LDA run on brookite (TiO2)_16 containing 1 substitutional Sn at Ti positions, relaxed to zero stress (remark: the same calculation in r2SCAN+rVV10 missed its lab check; these methods wrongly put other TiO2 phases below rutile; the brookite cell's phonons weren't tested) finished: energy relative to the rutile phase = -20.4 meV per formula unit
transition-state theory on r²SCAN+rVV10 run on Si0.5Ge0.5(100)-(2×1) slab with one H adsorbed on each atom of the surface dimers, reaction Ge-H* + GeH4 → Ge-GeH3* + H2, 1.22 nm² slab cell, gas phase at 10 Pa (remark: this method missed its lab check on sticking probabilities; one random arrangement of the alloy) finished: Arrhenius activation energy of the reaction from the adsorbed state (250 °C) = 2.02 eV, log10 of the prefactor of the reaction from the adsorbed state in s⁻¹ (250 °C) = 12.2, log10 of the rate constant of the reaction from the adsorbed state in s⁻¹ (250 °C) = -7.2, log10 of the reverse rate constant in s⁻¹ (250 °C) = -13.6, log10 of the reaction probability per collision (250 °C) = -20.3